2H-AlP by hybrid DFT (HSE06) → calculated E<sub>gap</sub> 2.7 eV; vs experiment: AlP (phase not stated): band gap = 2.45 eV (approximate)
α-Ga<sub>2</sub>O<sub>3</sub>, (0001) face, 4.5 Å film by HSE06@PBE → calculated E<sub>gap</sub> 4.1 eV; vs experiment: bulk Ga2O3 (α, corundum, R-3c): band gap = 5.1 eV
hafnium zirconium selenide Hf<sub>2</sub>ZrSe<sub>6</sub> [R-3, #148] by WC (remark: doubtful: the gap is so narrow that the bands may be crossed or inverted) → calculated E<sub>gap</sub> 0.1 eV
Ta2O5 [Pmmn], (010) surface, 6.5 Å film by HSE06@PBE → calculated E<sub>gap</sub> 3.8 eV; vs experiment: bulk Ta2O5 (phase not stated): band gap = 4.0 eV (approximate)